DFT results

* L12 TiPt3 (Pm-3m): WC (remark: doubtful: the k-mesh, or the interpolation on it, may be too coarse) density of states within about 0.2 eV of the Fermi energy 0.362 states/eV per atom
* HfSeTe, ultrathin sheet, +1.2% in-plane biaxial strain: PET-OMat-S (machine-learned potential) lowest optical-branch frequency at the BZ center (negative for an imaginary mode) 42.12 cm^-1
* GaInAsSb (P3m1), +0.75% biaxial strain in the (0001) plane: DFT-PBE calculated band gap 0.00 eV
* cubic potassium zinc fluoride KZnF3 (Pm-3m), fixed KCdF3 cell: DFT-PBE (remark: doubtful) hole conductivity effective mass (directional harmonic mean) 1.710 m_e